ZrCl4 adsorbate on the clean (111) surface of iridium, molecular adsorption, coverage 0.98 nm⁻²
functional: rev-vdW-DF2
shortest Zr-Ir bond length between adsorbate and surface: 2.54 Å